First-principles data

compound & space group & system & theory & metastable transition level above valence band (-1/-2) [eV] & metastable transition level above valence band (-2/-3) [eV] \\
\hline
ordered Hf₀.₅Zr₀.₅O₂ & Pc & Sr_Hf-Sc_Hf pair, an ordered alloy & r2SCAN & 0.82 & 0.72 \\